Simulation summary

Hf₃CN₂ (Immm, No. 71), (001)-oriented surface, film 9.6 angstroms in thickness | LDA | density of electronic states g(E) within roughly 0.2 eV on either side of the Fermi level 0.404 states/eV per atom
AuLa (Cmcm, No. 63), (010)-oriented surface, film 5.7 angstroms in thickness | r²SCAN | density of electronic states g(E) within roughly 0.2 eV on either side of the Fermi level 1.087 states/eV per atom
Ag (Fm-3m), (111) surface, 7.2 Å film | WC (remark: doubtful) | density of electronic states g(E) within roughly 0.2 eV on either side of the Fermi level 0.310 states/eV per atom
FePd (R-3m) | revPBE | density of electronic states g(E) within roughly 0.2 eV on either side of the Fermi level 0.923 states/eV per atom | average electron speed at the Fermi level 3.666 10⁵ m/s | spin polarization near the Fermi level -70.17 % | maximum atom-resolved spin moment 2.961 μ_B [experiment: FePd (CuAuI type, P4/mmm): ordered moment 2.85 μB (for Fe)]